crystal  system  functional  remark  shortest bond from adsorbate Al to surface Pt [Å]
AlEt3 adsorbed on bare Pt(111)  coverage 0.94 per nm², intact  vdW-DF2  at best metastable, as a reacted form is lower in r2SCAN+rVV10  2.75